DFT results

gas-phase ligand-exchange reaction ReCl₅ + AlH(CH₃)₂ → ReHCl₄ + Al(CH₃)₂Cl; ωB97X-D3(BJ); newly formed Re–H bond distance in product 1 1.63 Å; first-product Mayer bond order for the newly created Re–H bond 0.94; first product's Hirshfeld charge on rhenium 0.43 e; length of the newly formed Al–Cl bond in the second product 2.11 Å; Mayer bond order of the second product's new aluminum–chlorine bond 1.14; Hirshfeld partial charge q(Al) in the second product 0.58 e